Calculated properties

gaseous SiH3(Me-amd), name: (N,N'-dimethylacetamidinato)silane; binary-encounter-Bethe (BEB) theory on G0W0 levels//ωB97X-D3(BJ) (remark: not checked against measurements); electron energy at the peak of the ionization cross section: 72 eV
a-SrTiO3, reaction Ti-O + HF → Ti-F + H-O of one molecule with one Ti-O bond, at one 1.84 Å bond picked for a low product, with the attacked Ti bonded to 5 O, and the leaving O to 1 Ti and 4 Sr at angles of 89°, 95°, 105° and 159° to the bond; PBE0-D3(BJ) on r2SCAN+rVV10 geometries (remark: a learned potential made the glass; the molecule falls apart with no barrier; the attacked bond doesn't fully break); theoretical gap of the cell at Γ (in the product): 5.69 eV
2H-MoSe2 (P63/mmc) with Re on 4.17% of the Mo sites (6.7×10²⁰ cm⁻³), bulk layered crystal, periodic array of neutral dopants, at the undoped r2SCAN+rVV10 lattice, no spin-orbit coupling; LAK on r2SCAN+rVV10 geometries (remark: the same calculation in HSE06 missed its lab check; the sampled k-points may miss some valleys); optical effective mass (undoped host with as many electrons in jellium): 0.679 m_e; unscreened plasma energy (undoped host with as many electrons in jellium): 1.17 eV
monoclinic HfO2 [P21/c], Ba on Hf's site next to interstitial Cu, charge +1, spin 1, about C1 symmetry, nucleus: O with 1 Cu at 1.93 Å and 3 Hf at 2.11 to 2.22 Å, 1.93 Å from the atom with the most spin; HSE06; net p spin on the atom (in its PAW sphere): 0.078 electrons
amorphous In2O3, In atom (bonded to 5 O; 3.91 Å from the defect) at interstitial H (charge -1; as H on metal; nearest metals In at 2.0 Å, In at 2.1 Å, In at 2.4 Å, In at 2.8 Å and In at 3.3 Å); HSE06 on r2SCAN geometries (remark: such values missed their lab check, which had only other elements; a learned potential made the glass; usually not the lowest form at this charge); quadrupole coupling C_Q of ¹¹⁵In: -326 MHz
alpha-Al2O3 [R-3c], F on O's site next to Ge on Al's site, charge +1, spin 1/2, about C1 symmetry, nucleus: O with 3 Al at 1.86 to 1.96 Å and 1 Ge at 1.91 Å, 1.91 Å from the atom with the most spin; PBEsol on HSE06 geometries (remark: this charge is never the stable one; the sign means little, as η is near 1); quadrupole coupling eQVzz/h of ¹⁷O: -2.91 MHz
H loss from Ru(C6H6)(chd)* to give Ru(cyclo[CCHCHCHCHCH])(chd)*, with H left adsorbed, on Ru(0001) already covered by 2.5 adsorbed CN per nm², 1.59 nm² cell, chd: 1,3-cyclohexadiene; harmonic transition-state theory on r2SCAN+rVV10//rev-vdW-DF2 (remark: the same calculation in rev-vdW-DF2 missed its lab check on clean surfaces' barriers; an adsorbate's ring lies on the surface, and has nearly left its metal); log10 of the backward rate constant in s⁻¹ (300 °C, per site at unit coverages): -18.0
bare, unpassivated (-111) surface of the monoclinic polymorph of ZrO2, surface Zr atom (bonded to 6 O, and to N of the adsorbate; 0.8 Å below the adsorbate-free surface's top heavy atom; one of 2 alike) beside intact adsorbed Ta(NMe2)5, surface coverage 0.75 nm⁻²; r2SCAN ΔSCF on r2SCAN+rVV10 geometries (remark: its lab check passed, but had no case like this; partly dissociated, with a bond stretched by over 18%; less sure for a transition metal in a compound); core-level Zr 3d5/2 binding-energy shift (relative to the substrate's own line): -0.16 eV; initial-state part of the Zr 3d5/2 shift (relative to the substrate's own line): -0.08 eV; final-state (screening) part of the Zr 3d5/2 shift (relative to the substrate's own line): -0.08 eV
otherwise H-terminated Si(001)-2×1, band of the antisymmetric Si-H stretch of SiH3 bonded to Ge (2 modes per cell) at the reacting site after the step SiH3CH3(g) → SiH3* + CH3* (at the two atoms of one dimer (bare Si and bare Ge)), in-plane cell area of 2.4 nm²; r2SCAN+rVV10 (remark: the product may have lower forms); mean length of the stretching bonds: 1.485 Å; Cartesian force constant between the bond's two atoms (along the bond): 16.6 eV/Å²
slab of Pca2_1 Hf0.5Zr0.5O2(111) in contact on both sides with the (111) surface of short-circuited rhodium electrodes, 6 cation planes thick, ordered alloy, fcc Rh strained to fit the film, abrupt single-domain model, polarization counted from cubic fluorite, with 1/2 O added and 1/2 H added for each outermost cation at its top interface, polarized toward the top interface, at the interface that the polarization points toward; r2SCAN+rVV10 (remark: not checked against measurements); areal density of contacts from the film's Hf to the electrode's Rh: 13.3 per nm²; shortest length of contacts from the film's Hf to the electrode's Rh: 3.21 Å; mean length of contacts from the film's Hf to the electrode's Rh: 3.53 Å; areal density of contacts from the film's Zr to the electrode's Rh: 11.0 per nm²; shortest length of contacts from the film's Zr to the electrode's Rh: 3.28 Å; mean length of contacts from the film's Zr to the electrode's Rh: 3.54 Å
bare InP (110) substrate, O atom (bonded to H and C) of intact adsorbed HCOOH, surface coverage 0.68 nm⁻²; r2SCAN ΔSCF on r2SCAN+rVV10 geometries (remark: not checked against measurements; less sure, as electrons probably drifted into a level that the hole pulls down); core-level O 1s binding-energy shift (relative to O bonded to H and C in gaseous HCOOH): -1.92 eV; final-state (screening) part of the O 1s shift (relative to O bonded to H and C in gaseous HCOOH): -2.55 eV
tantalum metal [P4_2/mnm], He_i migration, in the fastest direction, nearly isotropic, under 1 bar of He, as if the solution stayed dilute and no compound formed; PBEsol + harmonic transition-state theory on rescaled r2SCAN geometries and vibrations (remark: not checked against measurements); log10 of the permeability in atoms/(m s) (100 °C): -31.8; log10 of the permeability in atoms/(m s) (400 °C): -10.5; log10 of the permeability in atoms/(m s) (800 °C): -0.6